Relaxed structures from a DFT study of these cases, among others:
- the reaction HCl(g) → HCl(surface, split or whole) on AlN(0001), with OH on three in four of the top Al atoms and H2O on the rest, after adsorbing 1.0 HCl per nm²
- the removal of one surface atom as NH3(g) on AlN(0001), with OH on three in four of the top Al atoms and H2O on the rest, after adsorbing 1.0 HCl per nm²
- the reaction HCl(g) → HCl(surface, split or whole) on AlN(0001), with OH on three in four of the top Al atoms and H2O on the rest, after adsorbing 2.0 HCl per nm²
- the removal of one surface atom as NH3(g) on AlN(0001), with OH on three in four of the top Al atoms and H2O on the rest, after adsorbing 2.0 HCl per nm²
- the reaction HCl(g) → HCl(surface, split or whole) on AlN(0001), with OH on three in four of the top Al atoms and H2O on the rest, after adsorbing 4.0 HCl per nm²
- the removal of one surface atom as AlCl3(g) on AlN(0001), with OH on three in four of the top Al atoms and H2O on the rest, after adsorbing 4.0 HCl per nm²
- the removal of one surface atom as NH3(g) on AlN(0001), with OH on three in four of the top Al atoms and H2O on the rest, after adsorbing 4.0 HCl per nm²
- the reaction HCl(g) → HCl(surface, split or whole) on AlN(0001), with OH on three in four of the top Al atoms and H2O on the rest, after adsorbing 6.0 HCl per nm²

They can include metastable forms and reference structures, such as a clean host or a free molecule. Learned potentials proposed many of the starting structures, and made any amorphous part.

The surface at one coverage (Al48Cl8H32N48O12), relaxed in r2SCAN+rVV10 with the first 57 atoms held:
148
Lattice="10.7517 0 0 -5.3759 9.3113 0 0 0 31" pbc="T T F"
H 1.787 0.009 2
H -0.886 1.552 2
H 1.787 3.095 2.001
H 7.163 3.113 2
H 4.49 4.656 2.001
H 1.787 6.216 2.001
H 7.163 6.198 2.001
H -0.886 7.76 2.001
H 1.787 9.302 2.001
N 7.169 0.002 3.023
N 4.48 1.552 3.023
N 9.854 1.552 3.022
N 1.793 3.105 3.023
N 7.169 3.102 3.023
N -0.896 4.656 3.023
N 4.478 4.656 3.023
N -3.583 6.209 3.023
N 1.793 6.206 3.023
N -0.898 7.76 3.023
N 4.48 7.759 3.023
N -3.583 9.31 3.023
Al 3.62 0.064 3.588
Al 0.896 1.552 3.617
Al 6.199 1.552 3.587
Al 3.621 3.04 3.587
Al -1.755 3.167 3.588
Al 0.823 4.656 3.587
Al 6.272 4.655 3.618
Al -1.755 6.144 3.587
Al 3.62 6.271 3.587
Al 0.896 7.76 3.617
Al 6.199 7.759 3.587
Al 3.621 9.248 3.588
N 3.584 0 5.482
N 8.96 0 5.482
N 0.896 1.552 5.482
N 6.272 1.552 5.482
N -1.792 3.104 5.482
N 3.584 3.104 5.482
N 0.896 4.656 5.482
N 6.272 4.656 5.482
N -1.792 6.207 5.482
N 3.584 6.207 5.482
N -4.48 7.759 5.482
N 0.896 7.759 5.482
Al 1.792 0 6.071
Al 7.168 0 6.071
Al -0.896 1.552 6.071
Al 4.48 1.552 6.071
Al 1.792 3.104 6.071
Al 7.168 3.104 6.071
Al -0.896 4.656 6.071
Al 4.48 4.656 6.071
Al -3.584 6.207 6.071
Al 1.792 6.207 6.071
Al -0.896 7.759 6.071
Al 4.48 7.759 6.071
N 1.784 3.103 7.949
N 4.488 4.641 7.942
N -3.581 6.218 7.949
N 1.778 6.21 7.941
N -0.886 7.763 7.947
N 1.794 0.002 7.961
N 7.176 0.008 7.964
N 4.483 1.546 7.959
N 9.858 1.54 7.953
N 7.165 3.111 7.957
N -0.903 4.659 7.954
N 4.479 7.754 7.958
Al -1.781 3.103 8.53
Al 3.576 3.11 8.545
Al 6.267 4.675 8.546
Al -1.782 6.209 8.547
Al 0.895 1.56 8.569
Al 6.271 1.557 8.569
Al 0.893 4.667 8.618
Al 3.565 6.183 8.588
Al 0.909 7.755 8.551
Al 6.262 7.76 8.571
Al -1.786 9.304 8.567
Al 3.593 9.296 8.592
N 3.539 2.982 10.424
N 8.914 2.999 10.415
N 0.952 4.504 10.42
N 6.397 4.7 10.437
N 3.698 6.238 10.384
N -1.827 6.326 10.43
N 0.865 7.871 10.434
N 8.983 0 10.515
N 0.889 1.519 10.452
N 6.277 1.57 10.48
N -4.485 7.781 10.471
N -1.786 9.307 10.463
H -1.233 3.76 10.747
H 3.906 3.839 10.849
H 5.437 4.841 10.781
H 1.386 7.06 10.785
H -1.367 5.543 10.901
H 3.002 5.755 10.94
Al 1.792 0.004 11.014
Al 7.2 0.035 11.099
Al -0.864 1.528 11.077
Al 4.494 1.525 11.06
Al 1.763 3.054 11.102
Al 7.156 3.115 11.052
H 0.602 5.155 11.106
Al -3.577 6.278 11.107
Al 4.46 7.708 11.056
Al -0.883 7.801 11.15
O 1.748 0.181 12.811
O 4.325 1.47 12.839
O -0.998 1.855 12.842
O 7.348 3.267 12.816
O 4.369 7.469 12.847
O 1.968 2.775 12.864
O -0.929 4.687 12.907
O -0.757 7.588 12.853
Cl 7.116 0.094 13.246
H 6.545 3.738 13.211
H 4.46 6.528 13.161
H 5.12 1.22 13.348
Cl -3.526 6.463 13.262
H -3.702 8.632 13.272
H 2.049 3.605 13.375
Cl 4.746 4.448 13.424
Al -1.754 3.343 13.529
H 9.938 1.163 13.557
Al -0.318 6.112 13.639
Cl 1.815 5.875 13.716
H 4.433 8.091 13.655
Al 2.764 1.357 13.831
H -1.426 8.491 13.965
O -1.904 9.103 14.618
H 5.569 3.028 15.144
Cl 4.712 9.267 15.074
O -0.882 6.207 15.363
O 5.668 2.136 15.519
H -1.471 9.029 15.504
Cl 2.453 2.302 15.732
Cl -1.912 3.322 15.657
H -1.219 5.402 15.799
H 8.319 0.372 15.973
H -0.601 6.925 16.041
H 6.96 1.362 16.063
H 4.873 2.02 16.063
O 7.515 0.642 16.515
H 1.471 9.2 16.673
Cl -0.235 8.42 17.049
